DFT results

## oxygen-deficient ferroelectric o-phase Hf0.25Zr0.75O2 (Pca2_1), uncompensated, O-site vacancy fraction 1.56%, no applied stress, random alloy modelled by one Zr24Hf8O63 SQS, single-domain, axis convention: 1 the longest axis, 3 parallel to P on the fluorite-referenced branch
r2SCAN+rVV10 results
remark: not checked against measurements
piezoelectric coefficient d33: -3.4 pm/V
piezoelectric coefficient d31: -2.0 pm/V
piezoelectric coefficient d32: -2.7 pm/V
piezoelectric coefficient d15: -2.5 pm/V
piezoelectric coefficient d24: 7.7 pm/V
effective piezoelectric coefficient d33,f of a clamped film along c: -4.90 pm/V

## polar Pca2₁ phase of HfO2 with 3.12 cat.% C, no applied stress, random alloy modelled by one Hf31CO64 SQS, single-domain, axis convention: 1 the longest axis, 3 parallel to P on the fluorite-referenced branch
r²SCAN results
remark: not checked against measurements
piezoelectric coefficient d33: -0.9 pm/V
piezoelectric coefficient d31: -3.7 pm/V
piezoelectric coefficient d32: -1.8 pm/V
piezoelectric coefficient d15: -3.3 pm/V
piezoelectric coefficient d24: 5.8 pm/V
effective piezoelectric coefficient d33,f of a clamped film along c: -2.44 pm/V

## layer-ordered wurtzite AlN with B on 25% of cation sites, all in every second (0001) cation layer, relaxed lattice, Al36B12N48 simulation cell, single ferroelectric domain
GGA-PBEsol results
remark: the same calculation in r2SCAN+rVV10 missed its lab check
piezoelectric coefficient d33: 5.3 pm/V
piezoelectric coefficient d31: -2.2 pm/V
piezoelectric coefficient d15: -2.6 pm/V
effective piezoelectric coefficient d33,f of a clamped film along c: 3.99 pm/V

## wurtzite AlN alloyed with Ga and La at 8.33% and 8.33% of the cation sites, respectively, zero external stress, random alloy modelled by one Al40Ga4La4N48 SQS, no domain walls
HSE results
remark: the same calculation in r2SCAN+rVV10 missed its lab check
piezoelectric coefficient d33: 6.2 pm/V
piezoelectric coefficient d31: -2.6 pm/V
piezoelectric coefficient d15: -5.1 pm/V
effective piezoelectric coefficient d33,f of a clamped film along c: 4.47 pm/V

## Hf0.25Zr0.75O2 (polar orthorhombic Pca2₁) doped with Ba on 6.25% of the cation sublattice and charge-balanced by vacancies on 3.12% of O sites, no applied stress, random alloy modelled by one Zr23Hf7Ba2O62 SQS, single-domain, axis convention: 1 the longest axis, 3 parallel to P on the fluorite-referenced branch
GGA-PBEsol results
remark: not checked against measurements
piezoelectric coefficient d33: -3.0 pm/V
piezoelectric coefficient d31: -1.7 pm/V
piezoelectric coefficient d32: -5.2 pm/V
piezoelectric coefficient d15: -5.0 pm/V
piezoelectric coefficient d24: 6.5 pm/V
effective piezoelectric coefficient d33,f of a clamped film along c: -5.21 pm/V

## cation-codoped polar orthorhombic Hf0.5Zr0.5O2 containing Y (12.5% of cation sites) and Nb (12.5% of cation sites), no applied stress, random alloy modelled by one Hf12Zr12Y4Nb4O64 SQS, single-domain, axis convention: 1 the longest axis, 3 parallel to P on the fluorite-referenced branch
r²SCAN results
remark: not checked against measurements
piezoelectric coefficient d33: -2.3 pm/V
piezoelectric coefficient d31: -7.6 pm/V
piezoelectric coefficient d32: -2.7 pm/V
piezoelectric coefficient d15: -5.3 pm/V
piezoelectric coefficient d24: 9.4 pm/V
effective piezoelectric coefficient d33,f of a clamped film along c: -4.87 pm/V

## wurtzite-structure AlN with 8.33% of its cation sites occupied by Y, zero external stress, random alloy modelled by one Al44Y4N48 SQS, no domain walls
GGA-PBEsol results
remark: the same calculation in r2SCAN+rVV10 missed its lab check
piezoelectric coefficient d33: 8.7 pm/V
piezoelectric coefficient d31: -3.6 pm/V
piezoelectric coefficient d15: -3.6 pm/V
effective piezoelectric coefficient d33,f of a clamped film along c: 5.99 pm/V

## wurtzite AlN with Be on 16.7% of the cation sites and Ge on 16.7% of the cation sites, stress-free, one quasi-random Al32Be8Ge8N48 cell, single domain
r²SCAN results
remark: the same calculation in r2SCAN+rVV10 missed its lab check
piezoelectric coefficient d33: 3.6 pm/V
piezoelectric coefficient d31: -1.4 pm/V
piezoelectric coefficient d15: -1.7 pm/V
effective piezoelectric coefficient d33,f of a clamped film along c: 2.84 pm/V

## wurtzite-structure Al0.67Sc0.33N with 4.17% of its cation sites occupied by B, zero external stress, random alloy modelled by one Al30Sc16B2N48 SQS, no domain walls
LDA results
remark: the same calculation in r2SCAN+rVV10 missed its lab check
piezoelectric coefficient d33: 36.0 pm/V
piezoelectric coefficient d31: -13.0 pm/V
piezoelectric coefficient d15: -2.3 pm/V
effective piezoelectric coefficient d33,f of a clamped film along c: 16.63 pm/V

## cation-codoped polar orthorhombic Hf0.5Zr0.5O2 containing Gd (12.5% of cation sites) and Ta (12.5% of cation sites), no applied stress, random alloy modelled by one Hf12Zr12Gd4Ta4O64 SQS, single-domain, axis convention: 1 the longest axis, 3 parallel to P on the fluorite-referenced branch
GGA-PBEsol results
remark: not checked against measurements
piezoelectric coefficient d33: -3.0 pm/V
piezoelectric coefficient d31: -3.8 pm/V
piezoelectric coefficient d32: -2.1 pm/V
piezoelectric coefficient d15: -3.5 pm/V
piezoelectric coefficient d24: 9.8 pm/V
effective piezoelectric coefficient d33,f of a clamped film along c: -4.90 pm/V

## N-doped Pca2₁ ZrO2 with N substituting on 3.12% of the anion sublattice and compensating O vacancies on 1.56% of O sites, unstressed Zr32O61N2 supercell, single-domain, long axis labelled 1, positive 3 along the polarization relative to the fluorite parent phase
HSE results
remark: not checked against measurements
piezoelectric coefficient d33: -0.8 pm/V
piezoelectric coefficient d31: -3.3 pm/V
piezoelectric coefficient d32: -2.4 pm/V
piezoelectric coefficient d15: -3.1 pm/V
piezoelectric coefficient d24: 7.4 pm/V
effective piezoelectric coefficient d33,f of a clamped film along c: -2.51 pm/V

## wurtzite GaN alloyed with Li and P at 8.33% and 8.33% of the cation sites, respectively, zero external stress, random alloy modelled by one Ga40Li4P4N48 SQS, no domain walls
r²SCAN results
remark: the same calculation in r2SCAN+rVV10 missed its lab check; functionals disagree widely
piezoelectric coefficient d33: 1.8 pm/V
effective piezoelectric coefficient d33,f of a clamped film along c: 1.11 pm/V